{"compound": "Mg₂VN₃", "space_group": "Cc, no. 9", "method": "r2SCAN, for one domain at 0 K", "abs(d33) [pC/N]": 19.3}
{"compound": "Sr₂O(CO₃)", "space_group": "Amm2, no. 38", "method": "LDA, for one domain at 0 K", "abs(d33) [pC/N]": 4.8}
{"compound": "NaHoTi2O6", "space_group": "Pmc21", "method": "r2SCAN, for one domain at 0 K", "abs(d33) [pC/N]": 14.2}
{"compound": "Tb3CuGeO7", "space_group": "P63", "method": "r2SCAN, for one domain at 0 K", "abs(d33) [pC/N]": 79.6}
{"compound": "PbBi₂O₃(TeO₃)", "space_group": "Cmc2₁, no. 36", "method": "r2SCAN, for one domain at 0 K", "abs(d33) [pC/N]": 7.7}
{"compound": "LiBe₂BS₄", "space_group": "Pmn2₁, no. 31", "method": "r2SCAN, for one domain at 0 K", "abs(d33) [pC/N]": 0.3}
{"compound": "NaBaIrH6", "space_group": "F-43m", "method": "r2SCAN, for one domain at 0 K", "abs(d33) [pC/N]": 0.0}
{"compound": "Na₃AsS₄ (sodium tetrathioarsenate)", "space_group": "Pmn2₁, no. 31", "method": "r2SCAN, for one domain at 0 K", "abs(d33) [pC/N]": 44.2}
{"compound": "Li2MgCl4", "space_group": "Pna21", "method": "r2SCAN, for one domain at 0 K", "abs(d33) [pC/N]": 20.1}
{"compound": "Ba2LaVO6", "space_group": "Cmc21", "method": "PBEsol, for one domain at 0 K", "abs(d33) [pC/N]": 4.0}
{"compound": "RbNa2O(OH)", "space_group": "I4mm", "method": "r2SCAN, for one domain at 0 K", "abs(d33) [pC/N]": 5.2}
{"compound": "HoCuSnCl6", "space_group": "R3", "method": "r2SCAN, for one domain at 0 K", "abs(d33) [pC/N]": 45.3}
{"compound": "InHS2", "space_group": "Pmn21", "method": "r2SCAN, for one domain at 0 K", "abs(d33) [pC/N]": 17.0}
{"compound": "NaNO2", "space_group": "Imm2", "method": "r2SCAN, for one domain at 0 K", "abs(d33) [pC/N]": 0.8}
{"compound": "K₂Li(SCN)₃", "space_group": "Pna2₁, no. 33", "method": "r2SCAN, for one domain at 0 K", "abs(d33) [pC/N]": 2.7}
{"compound": "CaMg₂GaN₃", "space_group": "Cm, no. 8", "method": "r2SCAN, for one domain at 0 K", "abs(d33) [pC/N]": 7.1}
{"compound": "LiY3SiS7", "space_group": "P63", "method": "r2SCAN+rVV10, for one domain at 0 K", "abs(d33) [pC/N]": 61.5}
{"compound": "NaAlS₂", "space_group": "C2/c, no. 15", "method": "a symmetry test for piezoelectricity", "abs(d33) [pC/N]": 0.0, "maximum thickness-extensional electromechanical coupling k_t² [%]": 0.0, "maximum longitudinal piezoelectric strain coefficient [pC/N]": 0.0, "maximum longitudinal piezoelectric constant e33 [C/m²]": 0.00, "highest e31,f of a substrate-clamped film [C/m²]": 0.00, "highest longitudinal piezoelectric g constant [mV m/N]": 0}
{"compound": "Li5BaF7", "space_group": "P31c", "method": "r2SCAN, for one domain at 0 K", "abs(d33) [pC/N]": 14.6}
{"compound": "Tb3AuSnS7", "space_group": "P63", "method": "r2SCAN, for one domain at 0 K", "abs(d33) [pC/N]": 31.7}
{"compound": "NaSeO₂F", "space_group": "Cc, no. 9", "method": "r2SCAN, for one domain at 0 K", "abs(d33) [pC/N]": 18.9}
{"compound": "RbSbP₂Se₆", "space_group": "P2₁, no. 4", "method": "r2SCAN, for one domain at 0 K", "abs(d33) [pC/N]": 0.0}
{"compound": "Ba₃Ga₃SbSi₂O₁₄", "space_group": "P321, no. 150", "method": "r2SCAN, for one domain at 0 K", "abs(d33) [pC/N]": 0.0}
{"compound": "ZnCN₂ (zinc carbodiimide)", "space_group": "I4̄2d, no. 122", "method": "r2SCAN+rVV10, for one domain at 0 K", "abs(d33) [pC/N]": 0.0}
{"compound": "BaGeP₂S₆", "space_group": "P2₁, no. 4", "method": "r2SCAN, for one domain at 0 K", "abs(d33) [pC/N]": 0.0}
{"compound": "KZn₄Sb₃O₁₂", "space_group": "R3, no. 146", "method": "r2SCAN, for one domain at 0 K", "abs(d33) [pC/N]": 0.7}
{"compound": "wurtzite lithium iodide", "method": "r2SCAN+rVV10, for one domain at 0 K", "abs(d33) [pC/N]": 14.6}
{"compound": "Na₇S₂Cl₃", "space_group": "P3m1, no. 156", "method": "r2SCAN+rVV10, for one domain at 0 K", "abs(d33) [pC/N]": 19.6}
{"compound": "Li₂HgBr₄", "space_group": "I4̄2m, no. 121", "method": "PBEsol, for one domain at 0 K", "abs(d33) [pC/N]": 0.0}
{"compound": "LuIn₆P₇S₂₈", "space_group": "I4̄, no. 82", "method": "r2SCAN+rVV10, for one domain at 0 K", "abs(d33) [pC/N]": 0.0}
{"compound": "YMoSbO₆", "space_group": "Pca2₁, no. 29", "method": "PBEsol, for one domain at 0 K", "abs(d33) [pC/N]": 3.7}
{"compound": "AgPbF₃", "space_group": "R3c, no. 161", "method": "r2SCAN, for one domain at 0 K", "abs(d33) [pC/N]": 4.5}